DFT-r2SCAN gives the 119Sn Mössbauer effect in SnGaPt2 (P-6m2) a chemical isomer shift of tin relative to SnO2 or CaSnO3 of 1.75 mm/s, a Sn Mössbauer ΔEQ of -0.47 mm/s, a tin electric field gradient (Vzz) of 5.71 ×10²¹ V/m² and a Sn quadrupolar asymmetry parameter ηQ of 0.00.
DFT-r2SCAN predicts that the 119Sn Mössbauer effect in SnIn3Mg4Ba2 (P-4m2) has a chemical isomer shift of tin relative to SnO2 or CaSnO3 of 2.15 mm/s, a Sn Mössbauer ΔEQ of 1.33 mm/s, a tin electric field gradient (Vzz) of -16.0 ×10²¹ V/m² and a Sn quadrupolar asymmetry parameter ηQ of 0.00.